* low-density a-InGaZnO4 model with ρ = 5.24 g·cm⁻³, O atom (bonded to 1 In, 1 Ga and 1 Zn; 3.53 Å from the defect) at an O vacancy (charge 0; the missing O was bonded to 1 In and 2 Zn; nearest metals In at 1.7 Å, Zn at 1.7 Å, Zn at 2.9 Å, Ga at 3.1 Å and Ga at 3.3 Å): HSE06 on r2SCAN geometries (remark: such values missed their lab check; a learned potential made the glass) ¹⁷O quadrupolar coupling constant C_Q 5.68 MHz